First-principles data

## GaAlSb2 (R3m)
r²SCAN+rVV10 results
mean linear thermal expansion at 300 K in the full quasi-harmonic approximation by r2SCAN: 5.6 10⁻⁶/K
share of the positive part of the expansion at 300 K that modes with a negative Grüneisen parameter cancel, by r2SCAN: 20 %

## ordered Mg₀.₂Zn₀.₈Te (I4̄)
r2SCAN meta-GGA results
mean linear thermal expansion at 300 K in the full quasi-harmonic approximation by r2SCAN: 8.8 10⁻⁶/K
share of the positive part of the expansion at 300 K that modes with a negative Grüneisen parameter cancel, by r2SCAN: 17 %

## Nb₃Te₄S₂ (C2/m)
r²SCAN+rVV10 results
mean linear thermal expansion at 300 K in the full quasi-harmonic approximation by r2SCAN: 20.6 10⁻⁶/K
share of the positive part of the expansion at 300 K that modes with a negative Grüneisen parameter cancel, by r2SCAN: 0.00 %
product of Young's modulus and the square of r2SCAN's mean linear expansion at 300 K with dispersion forces: 17.3 J/(m³ K²)

## sulvanite-type Cu₃NbTe₄
r²SCAN+rVV10 results
mean linear thermal expansion at 300 K in the full quasi-harmonic approximation by r2SCAN: 13.0 10⁻⁶/K
share of the positive part of the expansion at 300 K that modes with a negative Grüneisen parameter cancel, by r2SCAN: 1 %
adiabatic warming under pressure at 300 K by r2SCAN with dispersion forces: 7.21 K/GPa

## alpha-Zn₂V₂O₇ (C2/c)
r2SCAN meta-GGA results
mean linear thermal expansion at 300 K in the full quasi-harmonic approximation by r2SCAN: 1.5 10⁻⁶/K
share of the positive part of the expansion at 300 K that modes with a negative Grüneisen parameter cancel, by r2SCAN: 67 %
lowest thermal expansion in any direction at 300 K by r2SCAN: -5.4 10⁻⁶/K
highest thermal expansion in any direction at 300 K by r2SCAN: 5.4 10⁻⁶/K

## NiGeF6 (R-3)
r2SCAN meta-GGA results
mean linear thermal expansion at 300 K in the full quasi-harmonic approximation by r2SCAN: 22.8 10⁻⁶/K
share of the positive part of the expansion at 300 K that modes with a negative Grüneisen parameter cancel, by r2SCAN: 0.00 %
lowest thermal expansion in any direction at 300 K by r2SCAN: 4.3 10⁻⁶/K
highest thermal expansion in any direction at 300 K by r2SCAN: 28.1 10⁻⁶/K

## YCu2 (Imma)
r2SCAN meta-GGA results
mean linear thermal expansion at 300 K in the full quasi-harmonic approximation by r2SCAN: 17.7 10⁻⁶/K
share of the positive part of the expansion at 300 K that modes with a negative Grüneisen parameter cancel, by r2SCAN: 0.00 %

## BaCa₂(AsO₄)₂ (R3̄)
r2SCAN meta-GGA results
mean linear thermal expansion at 300 K in the full quasi-harmonic approximation by r2SCAN: 17.1 10⁻⁶/K
share of the positive part of the expansion at 300 K that modes with a negative Grüneisen parameter cancel, by r2SCAN: 0.00 %
lowest thermal expansion in any direction at 300 K by r2SCAN: 10.9 10⁻⁶/K
highest thermal expansion in any direction at 300 K by r2SCAN: 23.1 10⁻⁶/K

## double perovskite Ca₃TeO₆
r2SCAN meta-GGA results
mean linear thermal expansion at 300 K in the full quasi-harmonic approximation by r2SCAN: 9.8 10⁻⁶/K
share of the positive part of the expansion at 300 K that modes with a negative Grüneisen parameter cancel, by r2SCAN: 0.00 %